Relaxed structures from a DFT study of Hf at the coincidence interface of Rh(111) with Ti-terminated TiN(111)

They can include metastable forms and reference structures, such as a clean host or a free molecule. Learned potentials proposed many of the starting structures, and made any amorphous part.

A slab (HfN39Rh96Ti52, net moment 6.8 μB), relaxed in r2SCAN with the first 42 atoms held:
188
Lattice="10.7495 0 0 -5.3747 9.3093 0 0 0 33.36" pbc="T T F"
N -0.822 3.368 12.535
N 2.042 4.051 12.544
N -2.903 5.515 12.544
N -0.008 6.21 12.513
N 2.861 6.926 12.535
N -2.062 8.337 12.535
N 0.837 9.066 12.544
N 9.095 0.505 12.559
N 1.25 1.18 12.559
N 4.157 1.887 12.59
N 7.029 2.67 12.59
N 4.915 4.766 12.59
N 5.756 7.637 12.559
Ti 10.742 0.004 13.714
Ti 2.906 0.68 13.732
Ti 5.868 1.401 13.734
Ti 8.7 2.19 13.732
Ti 0.792 2.842 13.739
Ti 3.639 3.526 13.734
Ti 6.594 4.394 13.734
Ti -1.244 5.057 13.727
Ti 1.609 5.716 13.727
Ti 4.495 6.453 13.732
Ti -3.324 7.202 13.739
Ti -0.388 7.858 13.727
Ti 2.509 8.586 13.739
Rh -0.04 1.537 15.825
Rh -0.008 6.21 15.833
Rh 4.056 8.519 15.825
Rh -4.039 8.576 15.825
Rh 8.003 1.464 15.874
Rh 2.625 1.646 15.874
Rh -1.332 3.81 15.857
Rh 1.386 3.95 15.861
Rh -2.662 6.133 15.861
Rh 5.472 6.212 15.874
Rh 2.733 6.264 15.857
Rh 1.253 8.548 15.861
Rh -1.425 8.557 15.857
Rh 5.28 1.582 15.988
Rh 6.731 3.795 15.988
Rh 4.089 3.945 15.988
Hf 4.132 1.921 4.397
Ti 0.009 0.009 6.487
Ti 2.908 0.743 6.542
Ti 5.75 1.446 6.546
Ti 8.671 2.153 6.493
Ti 0.864 2.858 6.472
Ti 3.721 3.555 6.547
Ti 6.576 4.267 6.477
Ti -1.25 5.016 6.484
Ti 1.648 5.732 6.492
Ti 4.536 6.433 6.492
Ti -3.315 7.167 6.492
Ti -0.436 7.926 6.473
Ti 2.462 8.612 6.49
N 7.456 0.961 7.632
N -0.415 1.681 7.609
N 8.258 3.826 7.613
N 0.406 4.536 7.608
N 3.291 5.275 7.633
N 6.194 5.964 7.612
N -1.661 6.689 7.609
N 1.227 7.407 7.608
N 4.126 8.121 7.608
N -3.741 8.817 7.629
N 4.54 0.246 7.679
N 2.477 2.389 7.679
N 5.367 3.106 7.682
Ti 9.097 0.483 8.833
Ti 1.227 1.189 8.845
Ti -0.831 3.347 8.825
Ti 2.052 4.072 8.845
Ti -2.909 5.493 8.825
Ti -0.01 6.216 8.82
Ti 2.883 6.933 8.834
Ti 5.773 7.636 8.833
Ti -2.081 8.348 8.845
Ti 0.834 9.073 8.846
Ti 4.131 1.914 8.914
Ti 7.034 2.632 8.854
Ti 4.95 4.787 8.855
N 10.741 0 10.095
N 2.884 0.709 10.108
N 5.791 1.439 10.116
N 8.685 2.159 10.094
N 0.824 2.867 10.089
N 3.712 3.589 10.116
N 6.604 4.301 10.102
N -1.249 5.017 10.078
N 1.642 5.739 10.085
N 4.531 6.452 10.097
N -3.325 7.155 10.089
N -0.422 7.881 10.085
N 2.477 8.606 10.092
Ti -0.413 1.682 11.34
Ti 0.411 4.54 11.348
Ti -1.664 6.679 11.348
Ti 1.228 7.408 11.349
Ti 4.117 8.126 11.338
Ti -3.729 8.827 11.339
Ti 4.551 0.234 11.365
Ti 7.445 0.97 11.356
Ti 2.474 2.377 11.364
Ti 5.37 3.109 11.392
Ti 8.261 3.838 11.356
Ti 3.29 5.248 11.357
Ti 6.18 5.977 11.357
Rh 1.329 0.796 18.114
Rh 6.672 0.759 18.148
Rh 9.39 0.765 18.114
Rh 0.009 3.123 18.119
Rh 2.682 3.154 18.148
Rh -1.328 5.418 18.137
Rh 6.751 5.411 18.149
Rh 1.34 5.462 18.137
Rh -2.689 7.741 18.119
Rh -0.032 7.752 18.137
Rh 2.659 7.769 18.119
Rh 5.386 7.762 18.114
Rh 3.984 0.775 18.155
Rh 5.368 3.108 18.191
Rh 8.081 3.075 18.154
Rh 4.04 5.473 18.155
Rh 2.666 0 20.321
Rh 5.35 0.003 20.332
Rh 8.053 0.007 20.318
Rh 10.743 0.005 20.309
Rh -1.338 2.321 20.32
Rh 1.341 2.333 20.318
Rh 4.016 2.336 20.341
Rh 6.713 2.323 20.34
Rh 8.067 4.644 20.332
Rh 0.004 4.656 20.323
Rh 2.689 4.676 20.331
Rh 5.376 4.664 20.341
Rh -1.357 6.979 20.323
Rh 1.335 6.997 20.323
Rh 4.029 7.002 20.32
Rh 6.712 6.983 20.319
Rh -0.002 1.554 22.526
Rh 2.679 1.553 22.529
Rh 5.369 1.554 22.532
Rh 8.063 1.553 22.529
Rh -1.343 3.881 22.524
Rh 1.34 3.884 22.523
Rh 4.026 3.886 22.532
Rh 6.718 3.883 22.532
Rh -2.691 6.21 22.523
Rh -0.004 6.211 22.52
Rh 2.683 6.216 22.524
Rh 5.371 6.216 22.529
Rh -4.038 8.537 22.526
Rh -1.352 8.536 22.524
Rh 1.339 8.538 22.523
Rh 4.028 8.541 22.526
Rh 1.337 0.779 24.71
Rh 4.023 0.779 24.707
Rh 6.712 0.78 24.706
Rh 9.401 0.78 24.71
Rh -0.004 3.107 24.706
Rh 2.68 3.108 24.706
Rh 5.369 3.108 24.708
Rh 8.058 3.106 24.706
Rh -1.349 5.433 24.704
Rh 1.338 5.436 24.703
Rh 4.025 5.437 24.706
Rh 6.712 5.436 24.706
Rh -2.695 7.761 24.706
Rh -0.008 7.762 24.704
Rh 2.68 7.764 24.706
Rh 5.368 7.763 24.71
Rh -0.002 0.005 26.865
Rh 2.686 0.003 26.862
Rh 5.372 0.004 26.86
Rh 8.059 0.006 26.863
Rh -1.344 2.333 26.862
Rh 1.344 2.331 26.863
Rh 4.03 2.33 26.862
Rh 6.717 2.332 26.861
Rh -2.689 4.659 26.86
Rh -0.001 4.659 26.858
Rh 2.685 4.66 26.86
Rh 5.372 4.659 26.862
Rh -1.346 6.985 26.858
Rh 1.341 6.987 26.859
Rh 4.028 6.987 26.862
Rh 6.715 6.985 26.862
